Computed values

With DFT (r2SCAN), we obtain for an O atom (bonded to 1 In, 1 Ga and 2 Zn; 3.78 Å from the defect) at an O vacancy (charge +2; the missing O was bonded to 1 In and 1 Ga; nearest metals In at 2.3 Å, Zn at 2.9 Å, Ga at 3.1 Å, In at 3.2 Å and In at 3.3 Å) in amorphous InGaZnO4 (cooled at 3 K/ps) (remark: such values missed their lab check; a learned potential made the glass; includes a lasting rearrangement of the glass) a ¹⁷O quadrupole coupling C_Q (eQV_zz/h) of 1.87 MHz and a quadrupolar asymmetry parameter ηQ of 0.44.